Calculated properties

Compound & Space group & System & Theory & Remark & Result \\
\hline
H transfer to the surface (Nb(CH3)3Cl2* → Nb(CH2)(CH3)2Cl2* + H*) on the Si-terminated NbSi2(10-12) slab with a preadsorbed I layer of 5.2 atoms nm⁻² & - & slab cell with a surface area of 1.53 nm² & harmonic transition-state theory on optB88-vdW//rev-vdW-DF2 & the same calculation in rev-vdW-DF2 missed its lab check on clean surfaces' barriers; may be too fast, as any rise to the separated fragments isn't counted & log₁₀ of the forward rate constant k_f (s⁻¹) at 200 °C -2.1; log₁₀ of the forward rate constant k_f (s⁻¹) at 300 °C 0.2; log₁₀ of the forward rate constant k_f (s⁻¹) at 400 °C 1.8; log10(s_r) at 300 °C, with s_r the reactive sticking coefficient without blocking by the layer -9.7 \\
diamond (carbon) & - & Si substitutional paired with a native C interstitial (Si_C–C_i), charge +1, spin 1/2, about Cs symmetry, nucleus: C with 3 C at 1.30 to 1.40 Å, part of the defect, 1.3 Å from the atom with the most spin & r2SCAN on HSE06 geometries & in a test radical the isotropic part was over 25% off the all-electron value & A_iso(¹³C) -17.7 MHz; ¹³C anisotropic hyperfine parameter b (A∥ = a + 2b) -2.47 MHz \\
gas-phase protolysis MoH2(EtCp)2 + N2H4 → MoH(NH2NH)(EtCp)2 + H2 & - & - & PBE0-D3(BJ)//ωB97X-D3(BJ) & the same calculation in ωB97M-V missed its lab check on activation energies & H(TS) − H(separated reactants) at 298 K on the singlet (S = 0) surface 234.7 kJ mol⁻¹ \\
a-InGaO (In:Ga = 2:1) & - & O atom (neighbours In at 2.16 Å (which has 5 O), In at 2.18 Å (5 O), In at 2.24 Å (5 O), In at 2.44 Å (6 O); 2.33 Å from the defect) at an O vacancy holding one H (charge +1; as H on metal; the missing O was bonded to 2 In and 1 Ga; nearest metals Ga at 1.9 Å, In at 2.3 Å, In at 2.6 Å, In at 3.2 Å and In at 3.4 Å) & r2SCAN & such values missed their lab check; a learned potential made the glass & electric quadrupole coupling constant C_Q of the O-17 nucleus 2.58 MHz; η_Q 0.45 \\
a-InZnO (In:Zn = 2:1) & - & H atom (neighbours Zn at 1.70 Å (which has 3 O), In at 1.93 Å (4 O); nearest O at 2.88 and 2.98 Å) at an O vacancy holding one H (charge +1; as H on metal; the missing O was bonded to 1 In and 2 Zn; nearest metals Zn at 1.9 Å, In at 1.9 Å, Zn at 2.4 Å, In at 3.4 Å and In at 3.5 Å) & r2SCAN & such values missed their lab check, which had only other elements; a learned potential made the glass & quadrupolar coupling C_Q(²H) 0.069 MHz; η_Q 0.11 \\
gaseous Y(iPr-fmd) & - & name: (N,N'-diisopropylformamidinato)yttrium & G0W0@ωB97X-D3(BJ)//ωB97X-D3(BJ) & not checked against measurements & negative of the energy of occupied level 13 relative to vacuum, counted from the highest, degenerate levels grouped 14.9 eV; negative of the energy of occupied level 14 relative to vacuum, counted from the highest, degenerate levels grouped 15.4 eV; negative of the energy of occupied level 15 relative to vacuum, counted from the highest, degenerate levels grouped 16.8 eV; negative of the energy of occupied level 16 relative to vacuum, counted from the highest, degenerate levels grouped 18.9 eV; negative of the energy of occupied level 17 relative to vacuum, counted from the highest, degenerate levels grouped 19.0 eV; negative of the energy of occupied level 18 relative to vacuum, counted from the highest, degenerate levels grouped 20.4 eV \\
Mo(110) with 0.5 ML O in threefold hollows, (2×1) & - & one impact of a neutral 25 eV Xe atom, incident along the normal, on a line that passes 0.97 Å from Mo 0.1 Å below the top and 1.70 Å from Mo at the top, slab at 0 K, depths below the host's highest atom, negative above it & r2SCAN molecular dynamics & one trajectory, not a mean & projectile depth position (t = 1.3 fs) -4.39 Å; projectile depth position (t = 11.6 fs) -3.77 Å; projectile depth position (t = 22.3 fs) -3.12 Å; projectile depth position (t = 33.1 fs) -2.47 Å; projectile depth position (t = 44.3 fs) -1.82 Å; projectile depth position (t = 52.2 fs) -1.45 Å \\
aminated monoclinic HfO2(001), with 3.8 bridging NH2 and 3.8 bridging OH per nm², then modified (added HF: 0.9 per nm²) & - & recoil ejection of F from the surface, 10.18 eV primary knock-on atom F, 1.60 Å deeper than the outermost atom, 2 F–Hf bonds to the slab, directed along the normal toward vacuum, 1.06 nm² cell, 0 K, one simulation & r2SCAN molecular dynamics & the fragment may still share charge with the slab where its flight was stopped & net upward shift of the fluorine atom 42.93 fs into the trajectory 3.57 Å; net upward shift of the fluorine atom 49.37 fs into the trajectory 4.01 Å; net upward shift of the fluorine atom 57.42 fs into the trajectory 4.54 Å; net upward shift of the fluorine atom 65.81 fs into the trajectory 5.06 Å; net upward shift of the fluorine atom 74.47 fs into the trajectory 5.58 Å \\
CHOH adsorbed on Ru(0001) precovered with 9.8 O per nm² & - & 1.02 nm² cell & RPBE//rev-vdW-DF2 & the same calculation in rev-vdW-DF2 missed its lab check on clean surfaces; an adsorbed state may be short-lived & adsorption energy difference from the bare surface (positive if weaker) 0.14 eV \\
HfO2/SiO2 on (001) Si0.5Ge0.5 coherently strained to silicon & - & O atom (bonded to 1 Si at 1.59 Å and 1 Hf at 2.01 Å with an angle of 160°; 0.1 Å into the amorphous HfO2 from the SiO2/HfO2 interface nearest the channel's lower face) in a stack & r2SCAN ΔSCF on HSE06 geometries & atoms' shifts narrowly missed their lab check; one small model of the interface; the alloy is an ordered stand-in; includes this model's interface dipole & shift in oxygen 1s binding energy from the average for atoms inside the amorphous SiO2 layer atop the channel -1.03 eV \\
4H-SiC(11-20) with 3.7 Cl per nm² adsorbed onto the initially bare surface & - & reaction HCl(g) → Cl(surface) + 1/2 H2(g), 1.07 nm² slab cell & RPBE//r2SCAN+rVV10 & r2SCAN+rVV10 missed its lab check on metals & integral reaction energy at this coverage, averaged from zero coverage -0.91 eV \\
zinc blende aluminum arsenide & F-43m & As-site C paired with a H interstitial (C_As–H_i), charge 0, C3v symmetry, local vibrational mode: the 7th highest of 9, in a phonon gap & r2SCAN & - & fraction of the mode's kinetic energy localized on the defect's C atom 0.20; fraction of the mode's kinetic energy on an Al atom 2.02 Å from the defect's C (largest fraction among 3 such atoms) 0.15; fraction of the mode's kinetic energy on an Al atom 2.02 Å from the defect's C (2nd largest fraction among 3 such atoms) 0.15; fraction of the mode's kinetic energy on an Al atom 2.02 Å from the defect's C (3rd largest fraction among 3 such atoms) 0.15; fraction of the mode's kinetic energy on a nearby As atom (largest contribution among 3 such atoms) 0.07; fraction of the mode's kinetic energy on a nearby As atom (2nd largest contribution among 3 such atoms) 0.07 \\